DFT results

| compound | symmetry | system | functional | remark | result |
|---|---|---|---|---|---|
| CrIr3 | Pm-3m | - | optPBE-vdW | - | atomic volume 14.1 Å³ per atom |
| NbAlCo4 | F-43m | 1/1 SL | HSE06 hybrid DFT | - | DOS within ~0.4 eV of E_F 0.582 states/eV per atom |
| NbSeS | C2/m | - | rev-vdW-DF2 | doubtful: it includes the strain energy of another functional's geometry | E_form -1.05 eV/atom |
| calcium peroxide | I4/mmm | - | DFT (PBEsol) | doubtful: two programs disagree under PBEsol | hole effective mass (harmonic mean over directions) 1.807 m_0 |
| HoCsSe2 | R-3m | - | HSE06 hybrid DFT | - | magnetization M 1.00 Bohr magnetons per atom |
| 3R-TaS2 | R3m | - | SCAN+rVV10 | - | calculated bandgap energy 0.00 eV |
| TaWRh4Ni2 | Amm2 | 1/1 SL | r2SCAN meta-GGA | - | DOS within ~0.4 eV of E_F 0.616 states/eV per atom |
| Ga6N3P2As | Pm | - | DFT (PBEsol) | - | DOS within ~0.4 eV of E_F 0.039 states/eV per atom |